Computed values

* SnZn2Se2Te [P-3m1]: RPBE calculated Eg 0.00 eV
* Sn5Si3 [P3m1]: GFN1-xTB (tight binding) lowest optical phonon frequency at Γ (imaginary shown as negative) 16.91 cm⁻¹
* HfZrSi2S8 [I-4m2]: r2SCAN electron effective mass 0.37 m0
* Hf3ZrO8 [P1]: optB88-vdW calculated Eg 3.82 eV
* Ga5P2AsSb2 [Cm]: PBEsol shortest Ga–neighbor distance in the first coordination shell 2.368 angstrom, distance from gallium to the furthest atom in its first coordination sphere 2.634 angstrom
* KYCd2Cl8 [Cm]: PET-OMAD-S+D3(BJ) (machine-learned potential) mean atomic volume 25.8 Å³ per atom
* CSi3 [P3m1], -1% (0001) biaxial strain: GFN1-xTB (tight binding) density of states within about 0.2 eV of the Fermi energy 0.146 states/eV per atom, energy relative to the unstrained structure 2.472 meV/atom, average in-plane normal stress (+ tensile, − compressive) -2.262 GPa
* SrRu2As2 [I4/mmm], -1% uniaxial strain along [100]: PBEsol mean atomic volume 19.0 Å³ per atom
* AlAs (aluminum arsenide) [F-43m], lattice fixed to that of AlP: LDA direction-averaged optical dielectric constant 9.030, static refractive index n(0) averaged over directions 3.005, ne − no 0.000 [lab value: unstrained AlAs (zincblende, F-43m): electronic permittivity = 8.16, refractive index = 3.2 (298 K)]
* W4S7Se [P3m1], uniaxial strain ε = -2% along [11-20]: GFN1-xTB (tight binding) (remark: doubtful: it relaxed to a cell whose proportions differ from the given one's by over 8%) electron effective mass 1.10 m0
* CsRbGe2Cl6 [Pm]: LDA mean atomic volume 28.2 Å³ per atom
* wurtzite aluminum nitride [P63mc]: PBEsol lowest optical phonon frequency at Γ (imaginary shown as negative) 235.5 cm⁻¹, direction-averaged optical dielectric constant 4.563 [lab value: electronic permittivity = 4.6]
* GeSi3O8 [C2], -1% (100) biaxial strain: LDA energy relative to the unstrained structure 0.473 meV/atom, average in-plane normal stress (+ tensile, − compressive) -0.403 GPa
* cubic potassium hexabromoosmate, +2% strain along [001], no Poisson relaxation: PBEsol average nearest-neighbor distance 2.729 angstrom, shortest Br–neighbor distance in the first coordination shell 2.475 angstrom, distance from bromine to the furthest atom in its first coordination sphere 2.481 angstrom
* TlAl2CSb [P4mm]: LDA formation energy from the elements 0.34 eV per atom
* ReSeTe [R3m]: LDA calculated Eg 0.00 eV
* MgTiAgTl [F-43m]: r2SCAN lowest optical phonon frequency at Γ (imaginary shown as negative) 85.78 cm⁻¹
* B-tantalum pentoxide, at a pressure of 6 GPa: r2SCAN+rVV10 calculated Eg 3.73 eV [lab value: Ta2O5 (phase not stated) at ambient pressure: band gap = 4.2 eV (300 K)]
* Cd2SbBr [R-3m]: r2SCAN density of states within about 0.2 eV of the Fermi energy 0.237 states/eV per atom, mean Fermi speed 7.076 10⁵ m/s
* NbWSe3Te [P3m1]: LDA (remark: doubtful: it includes the strain energy of another functional's geometry) formation energy from the elements -0.55 eV per atom
* rock-salt SnP [Fm-3m], +1.5% uniaxial strain along [001]: PBEsol calculated Eg 0.00 eV
* ZrTe2 (zirconium ditelluride) [P-3m1]: PBE+D3(BJ) mean atomic volume 28.4 Å³ per atom
* PbHg6S7 [R3m]: PBE+D3 mean atomic volume 27.5 Å³ per atom
* YScGaN3 [Pm], lattice fixed to that of YScAlN3: r2SCAN average nearest-neighbor distance 2.164 angstrom, average distance from the Ga site to the atoms in its nearest-neighbour shell 2.170 angstrom